First-principles data

an isolated Sc⁰–Mo⁰ atom pair (lowest electronic state found, unrestricted calculation) was studied in scalar-relativistic ωB97M-V (remark: unlike r2SCAN's), where its net number of unpaired spins (0.4 Å apart) equals 3.

an isolated Sc⁰–Cs⁰ atom pair (lowest electronic state found, unrestricted calculation) was studied in scalar-relativistic PBE0 (remark: unlike r2SCAN's), where its net number of unpaired spins (0.35 Å apart) equals 4 and its net number of unpaired spins (1 Å apart) equals 2.

an isolated C⁰–Ag⁰ atom pair (lowest electronic state found, unrestricted calculation) was studied in scalar-relativistic LDA (remark: unlike r2SCAN's), where its net number of unpaired spins (1 Å apart) equals 1, its net number of unpaired spins (1.1 Å apart) equals 1, its net number of unpaired spins (1.2 Å apart) equals 1, its net number of unpaired spins (1.3 Å apart) equals 1, its net number of unpaired spins (1.4 Å apart) equals 1 and its net number of unpaired spins (1.5 Å apart) equals 1.

Within scalar-relativistic LDA, an isolated Tc⁰–In⁰ atom pair (lowest electronic state found, unrestricted calculation) (remark: unlike r2SCAN's) is found to have a net number of unpaired spins (1.5 Å apart) of 0.00.

a free pair of neutral helium atoms (lowest electronic state found, unrestricted calculation) was studied in scalar-relativistic ωB97M-V (remark: unlike r2SCAN's), where its net number of unpaired spins (0.35 Å apart) equals 2.

Within scalar-relativistic r2SCAN, an isolated Si⁰–Fe⁰ atom pair (lowest electronic state found, unrestricted calculation) is found to have a net number of unpaired spins (0.5 Å apart) of 2, a net number of unpaired spins (0.6 Å apart) of 2, a net number of unpaired spins (0.7 Å apart) of 2, a net number of unpaired spins (0.8 Å apart) of 2, a net number of unpaired spins (0.9 Å apart) of 2 and a net number of unpaired spins (1 Å apart) of 0.00.

Within scalar-relativistic Hartree-Fock, an isolated Cl⁰–Se⁰ atom pair (lowest electronic state found, unrestricted calculation) (remark: unlike r2SCAN's) is found to have a net number of unpaired spins (0.3 Å apart) of 1.

an isolated pair of neutral Lu and Os atoms (lowest electronic state found, spin-unrestricted) was studied in scalar-relativistic r2SCAN, where its net number of unpaired spins (0.6 Å apart) equals 1, its net number of unpaired spins (0.7 Å apart) equals 1, its net number of unpaired spins (0.8 Å apart) equals 1, its net number of unpaired spins (0.9 Å apart) equals 1, its net number of unpaired spins (1 Å apart) equals 1 and its net number of unpaired spins (1.1 Å apart) equals 1.

Within scalar-relativistic r2SCAN, an isolated H⁰–La⁰ atom pair (lowest electronic state found, unrestricted calculation) is found to have a net number of unpaired spins (1.2 Å apart) of 0.00, a net number of unpaired spins (1.3 Å apart) of 0.00, a net number of unpaired spins (1.4 Å apart) of 2, a net number of unpaired spins (1.5 Å apart) of 2 and a net number of unpaired spins (1.6 Å apart) of 2.

Within scalar-relativistic Hartree-Fock, an isolated Co⁰–Ag⁰ atom pair (lowest electronic state found, unrestricted calculation) (remark: unlike r2SCAN's) is found to have a net number of unpaired spins (0.5 Å apart) of 2, a net number of unpaired spins (0.6 Å apart) of 2, a net number of unpaired spins (0.7 Å apart) of 2, a net number of unpaired spins (0.8 Å apart) of 2, a net number of unpaired spins (0.9 Å apart) of 2 and a net number of unpaired spins (1 Å apart) of 4.

Within scalar-relativistic CCSD(T), an isolated Tc⁰–Pd⁰ atom pair (lowest electronic state found, unrestricted calculation) (remark: unlike r2SCAN's) is found to have a net number of unpaired spins (0.7 Å apart) of 5, a net number of unpaired spins (0.8 Å apart) of 5 and a net number of unpaired spins (1.6 Å apart) of 1.

Within scalar-relativistic Hartree-Fock, an isolated Hf⁰–W⁰ atom pair (lowest electronic state found, unrestricted calculation) (remark: unlike r2SCAN's) is found to have a net number of unpaired spins (0.45 Å apart) of 4, a net number of unpaired spins (0.5 Å apart) of 2, a net number of unpaired spins (1.5 Å apart) of 2, a net number of unpaired spins (1.8 Å apart) of 4 and a net number of unpaired spins (2 Å apart) of 4.